Calculated properties

Q: What does r2SCAN give for HoOs2Si2 (I4/mmm)?
A: The mean Bader basin volume (Ho) is 15.2 Å³, the mean Bader basin volume (Os) is 21.7 Å³ and the mean Bader basin volume (Si) is 12.0 Å³.

Q: What does r²SCAN+rVV10 give for Ba3GeO (Imma)?
A: The mean Bader basin volume (Ba) is 28.8 Å³, the mean Bader basin volume (Ge) is 49.6 Å³ and the mean Bader basin volume (O) is 16.0 Å³.

Q: What does r2SCAN give for Cu2MgAlSe4 (I-42m)?
A: The mean Bader basin volume (Cu) is 15.1 Å³, the mean Bader basin volume (Mg) is 6.8 Å³, the mean Bader basin volume (Al) is 6.4 Å³ and the mean Bader basin volume (Se) is 34.1 Å³.

Q: What does r²SCAN+rVV10 give for ordered CdTe0.5S0.5 (R3m)?
A: The mean Bader basin volume (Cd) is 22.5 Å³, the mean Bader basin volume (Te) is 41.5 Å³ and the mean Bader basin volume (S) is 31.7 Å³.

Q: What does r²SCAN+rVV10 give for K3CeY3Se8 (R-3m)?
A: The mean Bader basin volume (K) is 21.8 Å³, the mean Bader basin volume (Ce) is 19.4 Å³, the mean Bader basin volume (Y) is 15.3 Å³ and the mean Bader basin volume (Se) is 39.9 Å³.

Task: estimate the r2SCAN result for CaYMn4Ge4 (P4/mmm).
Answer: mean Bader basin volume (Ca) 14.0 Å³, mean Bader basin volume (Y) 16.2 Å³, mean Bader basin volume (Mn) 14.6 Å³ and mean Bader basin volume (Ge) 24.1 Å³

Q: What does r2SCAN give for Ti2Au6Zn (C2/m)?
A: The mean Bader basin volume (Ti) is 9.9 Å³, the mean Bader basin volume (Au) is 19.9 Å³ and the mean Bader basin volume (Zn) is 11.7 Å³.

Task: estimate the r2SCAN result for Y3Ni8Rh (R-3m).
Answer: mean Bader basin volume (Y) 14.3 Å³, mean Bader basin volume (Ni) 13.9 Å³ and mean Bader basin volume (Rh) 19.9 Å³

Q: What does r2SCAN give for Sr2PdGa3Sn4 (P-4m2)?
A: The mean Bader basin volume (Sr) is 21.1 Å³, the mean Bader basin volume (Pd) is 25.3 Å³, the mean Bader basin volume (Ga) is 22.9 Å³ and the mean Bader basin volume (Sn) is 29.4 Å³.

Q: What does r²SCAN+rVV10 give for C16H26Cl2N2O16 (P-1)?
A: The mean Bader basin volume (C) is 8.5 Å³, the mean Bader basin volume (H) is 4.3 Å³, the mean Bader basin volume (O) is 16.4 Å³, the mean Bader basin volume (N) is 8.8 Å³ and the mean Bader basin volume (Cl) is 5.5 Å³.

Task: estimate the r²SCAN+rVV10 result for Cs3Sc2NpTe6 (C2/m).
Answer: mean Bader basin volume (Cs) 39.2 Å³, mean Bader basin volume (Sc) 12.3 Å³, mean Bader basin volume (Np) 23.9 Å³ and mean Bader basin volume (Te) 46.9 Å³

Task: estimate the r2SCAN result for MgSn5 (C2/m).
Answer: mean Bader basin volume (Mg) 8.6 Å³ and mean Bader basin volume (Sn) 29.5 Å³